Calculated properties

Ba2MnHfO6 (Fm-3m) by r²SCAN+U -> shear modulus G 116 GPa, E 284 GPa, Poisson's ratio 0.23, density 7.67 g cm⁻³, bulk modulus B 173 GPa, universal anisotropy index A^U 0.00